Computed values

At the r2SCAN-D4//ωB97X-D3(BJ) level, the gas-phase dissociation GeHMe → GeMe + H (remark: not checked against measurements) shows a bond dissociation energy at 0 K of 2.82 eV. At the ωB97M-V//ωB97X-D3(BJ) level, the gas-phase dissociation SnCl3(acac) → SnCl3 + acac (acac: acetylacetonato) (remark: not checked against measurements) shows a bond dissociation energy at 0 K of 3.09 eV. At the CCSD(T)//ωB97X-D3(BJ) level, the gas-phase dissociation TeHMe → TeH + CH3 (remark: not checked against measurements) shows a bond dissociation energy at 0 K of 2.17 eV. According to ωB97M-V//ωB97X-D3(BJ), the gas-phase dissociation AlMe(NH2)2 → AlMe(NH2) + NH2 (remark: not checked against measurements) has a bond dissociation energy at 0 K of 4.71 eV. At the ωB97M-V//ωB97X-D3(BJ) level, the gas-phase dissociation MoCp(NO) → MoCp + NO (remark: not checked against measurements; a ground state's spin is unsure; spin-contaminated) shows a bond dissociation energy at 0 K of 3.12 eV. According to B2GP-PLYP-D3(BJ)//ωB97X-D3(BJ), the splitting of a free HCOCl molecule into neutral ClCO and H fragments (remark: not checked against measurements) has a bond dissociation energy at 0 K of 3.78 eV. At the ωB97M-V//ωB97X-D3(BJ) level, the gas-phase dissociation WCl5(OMe2) → WCl5 + Me2O (remark: not checked against measurements) shows a bond dissociation energy at 0 K of 0.85 eV. According to CCSD(T)//ωB97X-D3(BJ), the splitting of a free FeCl$_2$ molecule into neutral FeCl and Cl fragments (remark: not checked against measurements; a ground state's spin is unsure) has a bond dissociation energy at 0 K of 4.68 eV. According to PBE0-D3(BJ)//ωB97X-D3(BJ), the dissociation of gaseous Cu(OH)$_2$ into Cu(OH) and OH (remark: not checked against measurements; the double hybrid and the other functionals disagree) has a bond dissociation energy at 0 K of 3.06 eV. According to CCSD(T)//ωB97X-D3(BJ), the gas-phase dissociation EtPO3H2 → CH3CH2PO2OH + H (parent molecule: ethylphosphonic acid) (remark: not checked against measurements) has a bond dissociation energy at 0 K of 4.91 eV. At the PBE0-D3(BJ)//ωB97X-D3(BJ) level, the gas-phase dissociation PbMe → Pb + CH3 (remark: not checked against measurements; an atom's spin-orbit lowering may be too small) shows a bond dissociation energy at 0 K of 1.59 eV. At the PBE0-D3(BJ)//ωB97X-D3(BJ) level, the splitting of a free YH$_2$(OH) molecule into neutral YH(OH) and H fragments (remark: not checked against measurements) shows a bond dissociation energy at 0 K of 2.84 eV.